{"formula": "alpha-tin monoselenide", "sg": "Pnma, orthorhombic", "case": "uniaxial strain ε = +0.75% along [001]", "xc": "vdW-DF-C09", "effective mass of electrons [m_0]": 0.21}
{"formula": "Zr4VC3N2", "sg": "R-3m, rhombohedral", "xc": "DFT (r2SCAN)", "remark": "doubtful: it includes the strain energy of another functional's geometry", "ΔHf [eV/atom]": -1.3}
{"formula": "Sr2UMgO6", "sg": "Fm-3m, cubic", "xc": "PET-OMat-S (machine-learned potential)", "lowest zone-centre optic mode frequency (negative when imaginary) [cm-1]": -163.8}
{"formula": "BaRuO3 (barium ruthenate)", "sg": "P21/m, monoclinic", "xc": "DFT (r2SCAN)", "shear modulus (VRH average) [GPa]": 60.27, "Young's modulus E in the Hill approximation [GPa]": 156.6, "VRH Poisson's ratio": 0.299, "polycrystalline longitudinal sound velocity [km/s]": 5.548, "transverse elastic wave velocity in the polycrystal [km/s]": 2.971}